First-principles data

crystal; case; functional; remark; O 1s XPS binding energy shift vs. the mean over O atoms in the defect-free film [eV]
a-InGaZnO4; "O atom (neighbours Zn at 1.89 Å (which has 4 O), Zn at 1.90 Å (4 O), In at 2.08 Å (5 O); 3.85 Å from the defect) at an O vacancy holding one H (charge -1; as H on metal; the missing O was bonded to 3 In and 1 Ga; nearest metals Ga at 2.0 Å, Ga at 2.2 Å, In at 2.3 Å, In at 2.3 Å and In at 2.9 Å)"; HSE06 ΔSCF on r2SCAN geometries; "not checked against measurements; a learned potential made the glass; metals trap two of the electrons, and in HSE06 such forms are almost never as stable as charge +1; includes a lasting rearrangement of the glass; without the cell's charged background, about 0.2 eV higher per unit of positive charge"; -0.40